Computed values

MgHfZrPd (space group P4mm), (1 1 0) face, slab thickness = 11.5 Å; DFT (r2SCAN); γ$_{surf}$: 1.65 J/m2
Li$_6$NCl$_3$ (space group P-3m1), (11-20) face, slab thickness = 7.2 Å; DFT (r2SCAN); γ$_{surf}$: 0.49 J/m2